First-principles data

| Crystal | Symmetry | System | expt. | Functional | Remark | Result |
|---|---|---|---|---|---|---|
| SnSb₂Te₄ | R3̄m | sheet, number of layers: 2 | - | r²SCAN+rVV10 | - | EA 4.28 eV |
| VMnC₂ (112̄0) | P6̄m2 | d_slab = 4.0 Å | - | PBEsol | doubtful | near-Fermi-level density of states (DOS, window half-width ≈ 0.2 eV) 1.032 states/eV per atom |
| VNbO₅ (010) | Cm | d_slab = 7.4 Å | - | r2SCAN | - | ionization potential 7.31 eV |
| HfMo2Si6 | C222 | (001) surface, 6.5 Å film | - | PBEsol | - | workfunction 4.25 eV |
| AlAuTe₂ (112̄0) | P3m1 | d_slab = 8.8 Å | - | PBEsol | - | calculated bandgap 1.11 eV |
| rock-salt SrS | Fm3̄m | S-site P, 1 in every 27 substituted | - | MACE-MPA-0 (machine-learned potential) | - | energy of substitution 2.34 eV |
| SnTiS₂Se₂ | - | Sn-site Bi in a sheet, with 25% bismuth | - | r2SCAN | doubtful | workfunction 6.21 eV |
| InGaZnO4 | R3m | (11-20) surface, 5.0 Å film | bulk InGaZnO4 (R-3m): band gap 3.5 eV (single crystal) | PBEsol | - | calculated Eg^dir 1.181 eV |